Calculated properties

Crystal	Symmetry	Case	Method	Electron affinity [eV]
(100) HfSe2S surface	P2_1/m	outermost layer Se, subsurface S, from the bulk band edges	r²SCAN+rVV10	4.81
Y2V2O7	P-1	(010) surface, ending in O over O and YV, from the bulk band edges	r²SCAN+U	3.13
(10-1) double perovskite strontium yttrium niobate surface	-	outermost layer O, subsurface O and O, from the bulk band edges	hybrid DFT (HSE06)	1.95
(012) K2(OH)Br surface	P2_1/m	outermost layer H (out of KHBr), subsurface O, K, KBr (out of KHBr) and KHBr, from the bulk band edges	hybrid DFT (HSE06)	0.89
BaYZn3GaO7	P63mc	(11-20) surface, ending in half a plane of Zn2O4 over BaYZnGaO3, from the bulk band edges	hybrid DFT (HSE06)	2.91
Zn5Te4Se	P3m1	(11-20) surface, ending in Zn5Te4Se over Zn5Te4Se, from the bulk band edges	r²SCAN+rVV10	4.19
(011) BaLaAgSe2S surface	Cmcm	outermost layer Ag, subsurface Se, from the bulk band edges	r²SCAN+rVV10	3.76
sodium ferrate(IV) (Na4FeO4)	P-1	(001) surface, outermost layer Na, subsurface O, from the bulk band edges	hybrid DFT (HSE06)	2.28
(10-1) Ca2ScRuO6 surface	P2_1/c	outermost layer O, subsurface O and O, from the bulk band edges	DFT (r2SCAN)	4.49
(001) Sn3GeO5 surface	P2_1	outermost layer a half layer of Sn, subsurface Sn, from the bulk band edges	hybrid DFT (HSE06)	2.63
(001) Ba2HgS3 surface	Pnma	outermost layer Ba, subsurface S, from the bulk band edges	r²SCAN+rVV10	2.65
(110) PtVO4 surface	I4_1md	outermost layer 2 O, subsurface PtV, from the bulk band edges	hybrid DFT (HSE06)	5.15